First-principles data

Cu2Nb8O21 (C2/m), holes by HSE06 + SOC (remark: The holes are so heavy that they may hop rather than move in bands, which the calculation assumes) => Seebeck coefficient at 600 K and a carrier concentration of 1e+18 cm⁻³ 806 uV/K, Seebeck coefficient at 600 K and a carrier concentration of 1e+19 cm⁻³ 607 uV/K, Seebeck coefficient at 600 K and a carrier concentration of 1e+20 cm⁻³ 408 uV/K, Seebeck coefficient at 600 K and a carrier concentration of 1e+21 cm⁻³ 205 uV/K
K8SnSb4 (Fd-3m), at 300 K by r2SCAN+rVV10 => lattice contribution to the thermal conductivity 0.86 W/(m·K), monoisotopic lattice thermal conductivity 0.86 W/(m·K), phonon thermal conductivity κ_ph in grains of size 100 nm 0.64 W/(m·K), lattice thermal diffusivity 0.87 mm²/s, constant-volume heat capacity 0.99 MJ/(m³ K), heat-capacity-weighted mean anharmonic linewidth relative to frequency (%) 2.1